First-principles data

## C14H13ClN2PdS [P-1, #2]
r2SCAN+rVV10 results
electrons per atom (filled shells, N 2p): 3.2
band centre from the valence band top (filled shells, N 2p): -5.22 eV
electrons per atom (filled shells, H 1s): 0.7
band centre from the valence band top (filled shells, H 1s): -5.73 eV
electrons per atom (filled shells, Pd 4d): 8.8
band centre from the valence band top (filled shells, Pd 4d): -1.90 eV

## FeMnNiSn [F-43m, #216]
r2SCAN results
electrons per atom (filled shells, Mn 3d): 5.7
band centre from the Fermi level (filled shells, Mn 3d): -2.60 eV
electrons per atom (filled shells, Fe 3d): 7.0
band centre from the Fermi level (filled shells, Fe 3d): -1.76 eV
electrons per atom (filled shells, Ni 3d): 8.9
band centre from the Fermi level (filled shells, Ni 3d): -2.12 eV